Formula  Space group  Case  Functional  Minimum B-N distance [Å]  Distance from B to the nearest ideal Ti lattice site (vacant) [Å]
TiAlN2  I41/amd  B trapped at a vacancy of Al, B next to 3 N, one Ti atom moved from its own site to a site of Al  r2SCAN  1.50  0.95